Calculated properties

PBE predicts that the (11-20) face of layered LiCoO₂ (8.5 Å thin film) has a calculated band gap of 0.00 eV. PBEsol gives TaNbO₅ (P2/m, no. 10) a calculated band gap of 2.66 eV. HSEsol predicts that K3AgCr2O8 (P-3m1) has a calculated band gap of 3.58 eV. WC gives the (100) surface of SnPb2Se2Te (Immm) (8.7 Å film) a calculated band gap of 0.33 eV. PBE gives a (010) thin film of TiSi₂ (around 10 angstroms thick, outermost silicon swapped out for aluminum) a calculated band gap of 0.00 eV. HSE06 predicts that WC-type NbN (P-6m2, no. 187) has a calculated band gap of 0.00 eV. In the lab, NbN (phase not stated) shows a band gap of 0 eV (a metal, no gap). HSE06@PBE gives a (010) thin film of GaAl₂As₃ (t_film ≈ 12 Å, surface ∥ parent {110}_cubic, outermost As → P) a calculated band gap of 1.70 eV. HSE06@PBE gives GeSiO4 (I41md) a calculated band gap of 4.99 eV. rSCAN gives wurtzite AlAs (P63mc) a calculated band gap of 2.11 eV. In the lab, AlAs (F-43m) shows a band gap of 2.17 eV (298 K). HSEsol gives a 2D sheet of ordered Al₀.₅Ga₀.₅Te₀.₅Se₀.₅ a calculated band gap of 2.41 eV. PBE0@PBE predicts that the (010) face of In₂GaPAs₂ (Cm, no. 8) (8.3 Å thin film) has a calculated band gap of 2.46 eV. LDA gives a sheet of ScGaS3 (P3m1) (2 layers) a calculated band gap of 0.00 eV. HSE06@PBE predicts that a 2D sheet of InS (P6₃/mmc, no. 194) (1-layer slab) has a calculated band gap of 2.67 eV. In the lab, bulk InS (β, orthorhombic, Pnnm) shows a band gap of 2.07 eV (indirect). HSE06 predicts that ordered Sn₀.₅Si₀.₅O₂ (I4₁/amd, no. 141) has a calculated band gap of 3.72 eV. PBE0@PBE predicts that a 2D sheet of ordered HfS₁.₅Se₀.₅ (Cm, no. 8) (1-layer slab) has a calculated band gap of 2.50 eV. HSE06@PBE gives Ta2O5 (Cmmm) a calculated band gap of 3.97 eV. Experiment gives Ta2O5 (phase not stated) a band gap of 4.0 eV (n-type).